DFT results

transition-state theory on HSE06-D3(BJ)//r2SCAN+rVV10 predicts that the reaction [C5H9O2]* + Hf(NMe2)4 → NMe2* + [C5H9O2]Hf(NMe2)3 (Hf(NMe2)4 = tetrakis(dimethylamido)hafnium) at a full inhibitor layer of pivalic acid (bound by tBuCOOH + NH2* → C5H9O2* + NH3; 3.4 per nm²) on NH2/NH-terminated amorphous Si3N4 (4.3 NH2/nm², 4.3 NH/nm²) (1.16 nm² supercell, gas pressure 10 Pa) (remark: not checked against measurements; from a constrained structure, not a true saddle; its edge-sharing tetrahedra may be unusually reactive; one patch of a glass that a learned potential made; other bonds change too; the slab has a lower form; with estimated vibrations) has a Arrhenius activation energy of the reaction from the adsorbed state (250 °C) of 6.24 eV, a log10 of the rate constant of the reaction from the adsorbed state in s⁻¹ (250 °C) of -51.6 and a log10 of the reaction probability per collision (250 °C) of -65.3. PW6B95-D3(BJ)//ωB97X-D3(BJ) gives the post-reactive complex for WCl6 + Al(C2H5)3 → W(C2H5)Cl5 + Al(C2H5)2Cl (ligand exchange, gas phase) (2S+1 = 1) (remark: not checked against measurements) an enthalpy at 298 K relative to the separated reactants of -140.4 kJ/mol. HSE predicts that the H interstitial neighboring a Ge-on-Ga substitution in β-Ga2O3 (C2/m) (charge-state-specific ground-state geometry) (remark: the pair may not be bound; not checked against measurements) has a transition level above the valence band top at a hydrostatic volume change of -1.5% (+2/0) of 3.783 eV, a transition level above the valence band top at a hydrostatic volume change of +1.5% (+2/0) of 3.759 eV, a transition level above the valence band top at -2% biaxial strain in the (001) plane (+2/0) of 3.735 eV, a transition level above the valence band top at +2% biaxial strain in the (001) plane (+2/0) of 3.711 eV, a transition level above the valence band top at -1% strain under uniaxial stress along [100] (+2/0) of 3.781 eV and a transition level above the valence band top at +1% strain under uniaxial stress along [100] (+2/0) of 3.758 eV. RPBE predicts that the Σ25 [001] symmetrical tilt boundary on the (710) plane in face-centred cubic aluminum (remark: not checked against measurements) has a work of separation of 1.34 J/m². harmonic transition-state theory on rev-vdW-DF2 predicts that H2O_ad → OH_ad + H_ad on Al-terminated γ-TiAl (110) (remark: this method missed its lab check on barriers) has a log10 of the forward rate constant in s⁻¹ (200 °C) of 9.9, a log10 of the forward rate constant in s⁻¹ (300 °C) of 10.2, a log10 of the forward rate constant in s⁻¹ (400 °C) of 10.4, a log10 of the backward rate constant in s⁻¹ (300 °C, per site at unit coverages) of -0.5 and a log10 of the reaction probability per collision from the gas (300 °C) of -0.4. RPBE//r2SCAN+rVV10 predicts that the reaction HF(g) → HF(surface, split or whole) on TiO2(110) (rutile, initially clean) + 3.5 HF(ads) per nm² (1.15 nm² surface cell) (remark: not checked against measurements; a rebuilt layer, which a real surface needn't reach; sensitive to the slab's thickness) has a mean reaction energy (from zero up to this coverage) of -0.92 eV and a mean reaction energy (from 2.6 per nm² up to this coverage) of -0.84 eV. optB88-vdW//rev-vdW-DF2 gives H2 adsorbed on Si-terminated CoSi2(111) precovered with 2.0 Co(Cp) per nm² (1.49 nm² cell) (remark: the same calculation in rev-vdW-DF2 missed its lab check on clean surfaces; the clean surface's cell may differ in width) a change in adsorption energy from the clean surface (positive if weaker) of -0.06 eV. PBE0-D3(BJ)//ωB97X-D3(BJ) gives the gas-phase dissociative electron attachment e⁻ + RuO2H2 → RuO2H⁻ + H (remark: not checked against measurements) a thermochemical threshold energy at 0 K of 0.10 eV. scalar-relativistic MP2 predicts that a pair of neutral H and Cl atoms in vacuum (lowest-lying state found, measured from the free-atom dissociation limit) (remark: not checked against measurements) has an interaction energy (0.6 Å apart) of 31.03 eV, an interaction energy (0.7 Å apart) of 14.79 eV, an interaction energy (0.8 Å apart) of 5.524 eV, an interaction energy (0.9 Å apart) of 0.306 eV, an interaction energy (1 Å apart) of -2.529 eV and an interaction energy (1.1 Å apart) of -3.949 eV. GGA-PBEsol gives the band of the Ge-H stretch of GeH bonded to Ge and two Si (one mode per cell) at the reacting site before the step Si-H* + MoO2Cl2 → Si-MoO2Cl* + HCl on H/Si0.5Ge0.5(100)-(2×1) with two H per dimer (one on each atom) (cell area 1.2 nm²) (remark: one random arrangement of the alloy) a mean length of the stretching bonds of 1.548 Å. HISS predicts that H interstitial in low-density amorphous InGaZnO4 (5.24 g/cm³) (mean of the samples) (remark: a learned potential made the glass; the activation energy is too high, to judge by measurements) has a long-range migration barrier from the deepest site (charge +1) of 1.48 eV. r2SCAN ΔSCF on r2SCAN+rVV10 geometries gives a C atom (bonded to 2 H, O and C) of intact adsorbed BuOH on hydroxylated monoclinic HfO2(-111) surface (2.3 terminal OH/nm², 2.3 bridging OH/nm²) (surface coverage 0.76 nm⁻²) (remark: its lab check passed, but had no case like this) a core-level C 1s binding energy (from the vacuum level of the adsorbate-free surface, calibrated to one measured line) of 291.82 eV. rev-vdW-DF2 predicts that CH2F2/Ir(111), clean surface (molecular adsorption, coverage 0.98 nm⁻²) (remark: the same calculation in r2SCAN+rVV10 missed its lab check) has an adsorption energy (negative if bound) of -0.21 eV. r2SCAN with semicore states predicts that a Ga atom (bonded to 4 O at 1.83 to 1.87 Å) in non-crystalline In–Ga–Zn oxide with [In]:[Ga]:[Zn] = 2:1:2 (quenched, defect-free, sample ID 3) (remark: such values missed their lab check; a learned potential made the glass; the sign means little, as η is near 1) has a quadrupole coupling C_Q of ⁷¹Ga of -10.1 MHz. LAK on r2SCAN geometries gives Al-doped ZnO (P63mc, 2.78% of Zn sites substituted, 1.2×10²¹ cm⁻³) (neutral dopants on a regular lattice, r2SCAN cell of the dopant-free crystal, SOC off) (remark: the same calculation in HSE06 missed its lab check) a computed change in the band gap (undoped host with as many electrons in jellium) of -0.009 eV, a rise of the absorption edge (undoped host with as many electrons in jellium) of 1.313 eV, an optical effective mass (undoped host with as many electrons in jellium) of 0.469 m_e and a unscreened plasma energy (undoped host with as many electrons in jellium) of 1.86 eV. r2SCAN+rVV10 gives the reaction [C4H9O3P]H* + Mo(NtBu)2(NMe2)2 → [C4H9O3P]Mo(NtBu)2(NMe2)* + HNMe2 (Mo(NtBu)2(NMe2)2 = bis(tert-butylimido)bis(dimethylamido)molybdenum) at a full inhibitor layer of butylphosphonic acid (bound by BuPO3H2 + OH* → PC4H10O3* + H2O; 5.4 per nm²) on amorphous Al2O3 with 7.2 OH per nm² (1.11 nm² cell) (remark: not checked against measurements; one patch of a glass that a learned potential made; the reference layer relaxed to a lower form; the slab has a lower form) a transition-state energy (relative to the separated reactants) of 0.38 eV. r2SCAN+rVV10 predicts that perovskite PbTiO3 (stress-free, space group P4mm) (remark: not checked against measurements; functionals give different forms of the perovskite cell) has a mean bond length of Pb of 2.623 Å, a shortest bond of Pb of 2.507 Å, an effective coordination number of Pb of 7.9, a largest displacement of Pb from its ideal site of 0.51 Å, a mean bond length of Ti of 1.910 Å and a shortest bond of Ti of 1.763 Å. PBEsol on HSE06 geometries predicts that C on O's site with added H (charge +4; spin moment 1 μB; 1.6 Å into the amorphous InGaZn4O7 from the interface; nearest its centre are C at 1.5 Å, H at 1.5 Å and Zn at 1.7 Å) in a stack of a-Al2O3/a-InGaZn4O7 stack (remark: atoms' shifts narrowly missed their lab check; one small model of the interface; includes a wider rearrangement of the stack; a lower structure may be missing) has an initial-state O 1s binding-energy shift caused by the defect (one atom 2.8 Å from the defect's centre) of 0.64 eV, an initial-state Zn 2p binding-energy shift caused by the defect (one atom 2.8 Å from the defect's centre) of 1.47 eV, an initial-state Al 2p binding-energy shift caused by the defect (one atom 2.9 Å from the defect's centre) of 0.70 eV, an initial-state O 1s binding-energy shift caused by the defect (one atom 3.0 Å from the defect's centre) of 0.93 eV, an initial-state Zn 2p binding-energy shift caused by the defect (one atom 3.0 Å from the defect's centre) of 1.24 eV and an initial-state Ga 2p binding-energy shift caused by the defect (one atom 3.1 Å from the defect's centre) of 0.81 eV. r2SCAN-D4//ωB97X-D3(BJ) predicts that the gas-phase ion-pair formation e⁻ + InF3(NHMe2) → InF2(NHMe2)⁺ + F⁻ + e⁻ (remark: not checked against measurements) has a thermochemical threshold energy at 0 K of 8.77 eV. r²SCAN gives the Lu vacancy on the Lu-terminated C15-Al2Lu(100) surface (unreconstructed, termination with the lowest surface energy) (remark: not checked against measurements; uses lower magnetic states in which it wasn't relaxed; this ideal face wouldn't be stable in equilibrium) an effective formation energy (against the bulk, stoichiometric crystal at 300 °C) of -0.20 eV. ωB97M-V//ωB97X-D3(BJ) predicts that the reaction SbHF2⁺(g, rearranged) → SbF2(g) + H⁺(g) (remark: not checked against measurements) has a dissociation energy at 0 K of 6.92 eV. r²SCAN predicts that host O atom near the interface of a-HfO2 on a-InGaZn4O7 (1.8 Å into the amorphous HfO2 from interface 2, total charge +1, reaction: O-H → H on another O, sought towards the channel's middle) (remark: one path at one site in one model; only H's modes are counted; not checked against measurements) has a zero-point correction to the forward barrier (with hydrogen) of -0.142 eV, a zero-point correction to the forward barrier (with deuterium) of -0.100 eV, a zero-point correction to the reverse barrier (with hydrogen) of -0.145 eV, a zero-point correction to the reverse barrier (with deuterium) of -0.103 eV, a zero-point correction to the reaction energy (with hydrogen) of 0.003 eV and a zero-point correction to the reaction energy (with deuterium) of 0.002 eV. r2SCAN+rVV10//rev-vdW-DF2 predicts that CHNH2 on the mixed aluminum/scandium-terminated Al3Sc (111) surface (remark: the same calculation in rev-vdW-DF2 missed its lab check) has a formation energy (against CH4(g), NH3(g) and H2(g)) of 0.75 eV. B2GP-PLYP-D3(BJ)//ωB97X-D3(BJ) gives the gas-phase dissociative electron attachment e⁻ + EtCHO → CH2CHO + CH3⁻ (parent molecule: propanal) (remark: not checked against measurements) a thermochemical threshold energy at 0 K of 3.54 eV.